First-principles data

At the DFT-r2SCAN level, tetragonal AcZn₂VN₄ in I4̄2m, tetragonal shows a mean atomic volume of 13.2 A^3/atom. According to DFT (LDA), cubic Co₂AlSi in Fm3̄m, cubic (remark: doubtful: it includes the strain energy of another functional's geometry) has a heat of formation of -0.68 eV per atom. According to PET-OMat-S (machine-learned potential), monoclinic Ba₂HgAsSb(010) in P2₁/m, monoclinic (14.1 Å thick) has a surface energy of 0.47 J m⁻². According to AM05, monoclinic Mg₃MoN₄(100) in C2/m, monoclinic (9.0 Å thick) has a valence band maximum below the vacuum level of 4.62 eV. According to PET-OMat-S (machine-learned potential), Bi substituting for Sb in Mn2Pd4SnSb in R-3m (1 in 4) has a ΔE_sub of 0.65 eV. According to DFT-PBEsol, tetragonal Ti₂TaMn(110) in P4/mmm, tetragonal (8.4 Å thick) has a workfunction of 4.51 eV. According to vdW-DF2, H substituting for O (site 2 of 2) in YBiV2O8 in I-4m2 (12.5% H) has a cell spin magnetic moment of 1 Bohr magnetons and a maximum site-projected spin moment of 0.814 Bohr magnetons. At the DFT-r2SCAN level, orthorhombic BaCa₃Co₂Na₂N₂ in Fmmm, orthorhombic shows a DOS within ~0.4 eV of E_F of 0.520 states/eV per atom and a ΔE_mix vs. P4/mmm Ba₂CoNaN and P4/mmm Ca₂CoNaN of 35.35 meV atom⁻¹.